{"compound": "an O vacancy near the interface of amorphous Al2O3 on β-Ga2O3(-201)", "system": "1.1 Å into the β-Ga2O3 from interface 1, total charge 0, reaction: the O vacancy + H2 → 2 H on its cations", "method": "DFT-r2SCAN", "remark": "one path at one site in one model; not checked against measurements", "E_a (forward) [eV]": 0.24, "E_a,rev [eV]": 1.31, "energy change of the reaction (products minus reactants) [eV]": -1.08}
{"compound": "diffusion of the interstitial C along the (211) twin boundary in θ-CuAl2", "method": "DFT-r2SCAN", "remark": "not checked against measurements", "migration barrier E_m, [01-1] direction [eV]": 0.99, "in-plane diffusion barrier normal to [01-1] [eV]": 0.99, "migration barrier along the easiest direction, referenced to bulk [eV]": 0.14, "migration barrier in the easiest direction minus the bulk's, plus the segregation energy [eV]": -0.06}
{"compound": "hydroxylated α-cristobalite SiO2(101) with 4.9 single silanols per nm²", "system": "reaction O-H* + VO(OiPr)3 → O-VO(OiPr)2* + iPrOH (first ligand exchange), in-plane supercell area 1.63 nm²", "method": "r2SCAN+rVV10", "Bader net atomic charge on the reacting H atom, transition state [e]": 0.65, "Bader net atomic charge on the reacting V atom, transition state [e]": 2.25}
{"compound": "Si(nPr)Cl3 adsorbed on hydroxylated α-Al2O3(0001), with 15.3 bridging OH per nm²", "system": "undissociated, 0.73 molecules/nm²", "method": "rev-vdW-DF2//r2SCAN+rVV10", "remark": "not checked against measurements", "adsorption energy (negative if bound) [eV]": -0.63}
{"compound": "CsCl-type IrAl with a smooth, uncontaminated (110) surface", "system": "(1×1) slab", "method": "r2SCAN + Boltzmann transport", "remark": "this method missed its lab check on pure metals", "diffusivity of surface scattering, 1 - p (0 if perfectly specular)": 0.251, "surface-scattering contribution to the resistivity–thickness product per surface, thick-film limit, averaged over current directions [μΩ cm nm]": 10.92, "resistivity size-effect coefficient per surface, Δρ × t, thick-film limit, transport along [001] [μΩ cm nm]": 1.70, "resistivity size-effect coefficient per surface, Δρ × t, thick-film limit, transport along [1-10] [μΩ cm nm]": 19.89, "1 - p, unrelaxed (0 for a specular surface)": 0.264, "fully diffuse value of one surface's contribution to (ρ − ρ_0)d in a thick film [μΩ cm nm]": 43.45}
{"compound": "amorphous HfO2 with 6.7×10¹⁴ OH/cm²", "system": "reaction O-H* + Hf(NMe2)4 → O-Hf(NMe2)3* + HNMe2 (Hf(NMe2)4 = tetrakis(dimethylamido)hafnium), in-plane cell area 1.19 nm²", "method": "r2SCAN+rVV10", "remark": "this method missed its lab check on barriers; a lower path may exist; one patch of a glass that a learned potential made", "transition-state energy relative to the separated reactants [eV]": -2.05}
{"compound": "the reaction CH3CH2I* → CH2CH2I* + H* on W(110)", "method": "rev-vdW-DF2", "remark": "not checked against measurements", "reaction energy relative to isolated adsorbed species, without coadsorbate interactions [eV]": -0.56}
{"compound": "Si(111), with one H on each top Si atom, after replacing 2.6 H per nm² by F", "system": "removal of one surface atom as SiF2(g), 1.15 nm² cell", "method": "r2SCAN+rVV10", "remark": "not checked against measurements; an upper bound", "removal energy at the easiest site found, with any ligands taken from the surface [eV]": 5.90}
{"compound": "amorphous InGaZnO4", "system": "O atom (bonded to 2 In and 1 Zn; 3.52 Å from the defect) at an O vacancy holding one H (charge -1; as H on metal; the missing O was bonded to 1 In, 1 Ga and 1 Zn; nearest metals In at 1.8 Å, Zn at 1.9 Å, Ga at 2.1 Å, In at 2.7 Å and In at 3.5 Å)", "method": "LAK on r2SCAN geometries", "remark": "such values missed their lab check; a learned potential made the glass; it may ionize in a larger cell; metals trap two of the electrons, and in HSE06 such forms are almost never as stable as charge +1", "¹⁷O C_Q [MHz]": 4.33}
{"compound": "bare Ru(0001)", "system": "etch step HF(g) → F (on 3 Ru) + H (on 3 Ru) (HF breaking its H-F bond), 1.01 nm² cell", "method": "r2SCAN+rVV10", "remark": "not checked against measurements", "ΔE_ads before reaction (negative if bound) [eV]": -0.33, "ΔE from the separated reactants to the product [eV]": -1.17}
{"compound": "rearranged fluorinated (-111)-oriented monoclinic ZrO2 surface with F, after adsorption of 3.0 × 10¹⁴ HF molecules/cm²", "system": "removal of one surface atom as H2O(g), 1.33 nm² slab cell", "method": "RPBE//r2SCAN+rVV10", "remark": "not checked against measurements; a rebuilt layer, which a real surface needn't reach; an upper bound", "removal energy at the easiest site found, with any ligands taken from the surface [eV]": 0.99}
{"compound": "nitrogen substituting for oxygen in amorphous indium zinc oxide with In:Zn = 1:2", "system": "O site with O–Zn bonds of 1.86, 1.90 and 1.90 Å before defect formation, ε_F at the CBM, μ = ½E(N2) and ½E(O2)", "method": "DD-PBE0", "remark": "a learned potential made the glass; not checked against measurements, and a related check on crystals missed; a single hole may be bound too weakly; one site in one model", "E_form, charge state 0 [eV]": 4.52}
{"compound": "trilayer with WS2 outer layers, a MoS2 middle layer and an AbA CaC AbA arrangement", "system": "bottom-up stacking notation, uppercase anions, strained into a commensurate 1×1 cell", "method": "r2SCAN+rVV10", "remark": "not checked against measurements", "unit-cell parameter [angstrom]": 3.173, "biaxial strain in the WS2 layer [%]": -0.02, "biaxial strain in the MoS2 layer [%]": 0.05, "binding energy per interface between layers [meV/Å²]": 21.96, "change in electrostatic potential from the bottom vacuum to the top vacuum [mV]": 0.0, "out-of-plane dipole moment per unit area P_2D (positive upward) [pC/m]": 0.000}
{"compound": "Si(nPr)(OMe)3 adsorbed on bare TiN(100)", "system": "coverage 0.56 per nm², intact", "method": "r2SCAN+rVV10", "distortion energy of the surface on adsorption [eV]": 0.72, "E(adsorbate in adsorbed geometry) − E(relaxed free adsorbate) [eV]": 4.07, "adsorbate-surface interaction energy E_int at the adsorbed geometry [eV]": -7.07, "dispersion component of the adsorption energy from the nonlocal correlation functional [eV]": -0.90}
{"compound": "aqueous Si-O scission with H2SO4 as the etching species (Si(OH)2F-OSi(OH)3 cluster for SiO2)", "system": "3 additional explicit water molecules, 1 M preassociated etchant, associative pathway", "method": "LC-ωPBE-D3(BJ)/SMD//B3LYP-D4", "remark": "this method missed its lab check; the change with temperature is unreliable", "log₁₀(k_TST/s⁻¹) per bond (80 °C, [preassociated etchant] = 1 M)": 0.2, "log₁₀(k_TST/s⁻¹) per bond (160 °C, [preassociated etchant] = 1 M)": 0.4}
{"compound": "gas-phase NH3 activation by Ru(CH2CHCHCH2)(CO)2 through oxidative addition to yield RuH(CH2CHCHCH2)(NH2)(CO)2", "method": "ωB97X-D3(BJ)", "remark": "a species has a lower, rearranged form", "Hirshfeld (stockholder) charge of ruthenium in the product [e]": 0.32}